With r²SCAN+rVV10, we obtain for a shorted capacitor of polar (Pca21) Hf0.5Zr0.5O2 (001) between Ti-ended TiN(111) electrodes (8 cation planes thick, ordered alloy, rock-salt TiN strained to fit the film, abrupt single-domain model, polarization counted from cubic fluorite, with 1/2 N added for each outermost cation at its top interface, polarized toward the top interface, planes counted from the interface that the polarization points away from) (remark: not checked against measurements) an out-of-plane polar off-centering of cations relative to anions in cation plane 2 of 0.25 Å, an out-of-plane polar off-centering of cations relative to anions in cation plane 3 of 0.26 Å, an out-of-plane polar off-centering of cations relative to anions in cation plane 4 of 0.26 Å, an out-of-plane polar off-centering of cations relative to anions in cation plane 5 of 0.26 Å, an out-of-plane polar off-centering of cations relative to anions in cation plane 6 of 0.25 Å and an out-of-plane polar off-centering of cations relative to anions in cation plane 7 of 0.22 Å.
With r²SCAN+rVV10, we obtain for a shorted capacitor of polar (Pca21) Hf0.5Zr0.5O2 (001) between W(110) electrodes (8 cation planes thick, ordered alloy, at -2% biaxial strain, bcc W strained to fit the film, abrupt single-domain model, polarization counted from cubic fluorite, planes counted from the interface that the polarization points away from) (remark: not checked against measurements) an out-of-plane polar off-centering of cations relative to anions in cation plane 2 of 0.30 Å, an out-of-plane polar off-centering of cations relative to anions in cation plane 3 of 0.31 Å, an out-of-plane polar off-centering of cations relative to anions in cation plane 4 of 0.32 Å, an out-of-plane polar off-centering of cations relative to anions in cation plane 5 of 0.32 Å, an out-of-plane polar off-centering of cations relative to anions in cation plane 6 of 0.32 Å and an out-of-plane polar off-centering of cations relative to anions in cation plane 7 of 0.32 Å.